With HSE06, we obtain for the barium zirconium oxide Ba₄Zr₃O₁₀ (No. 139) a calculated minimum vertical band gap of 4.913 eV.
With MACE-MPA-0 (machine-learned potential), we obtain for Pt₃CoGeSi₃ (No. 6) (-1.6% (010) biaxial strain) an E(ε) − E(0) of 5.308 meV/atom and an average in-plane normal stress (+ tensile, − compressive) of -3.600 GPa.
With HSE06, we obtain for MgHf3Pt2 (P4/mmm) (remark: doubtful: it includes the strain energy of another functional's geometry) an enthalpy of formation of -0.66 eV atom⁻¹.
Calculations on the cobalt tin fluoride CoSnF₆ (No. 148) with vdW-DF-cx (remark: doubtful: it includes the strain energy of another functional's geometry) yield an enthalpy of formation of -2.15 eV atom⁻¹.
Calculations on InNd₂NO₃ (No. 107) with HSE06 yield a largest local magnetic moment (spin contribution) of 2.846 Bohr magnetons.
Calculations on HfTe₂I₂ (No. 2) with GLLB-SC yield a calculated minimum vertical band gap of 1.620 eV.
Calculations on Fe4Pt3Mn (Pmmm) with PBEsol+DMFT yield a largest paramagnetic-state d-shell local moment at long times of 3.561 Bohr magnetons and an instantaneous d-shell moment (maximum over sites) of 3.729 Bohr magnetons.
With AM05, we obtain for MgLuPd4In2 (R-3m) (+1.5% uniaxial strain along [0001], other dimensions held) a density of states N(E) averaged over approximately E_F ± 0.2 eV of 0.374 states/eV per atom.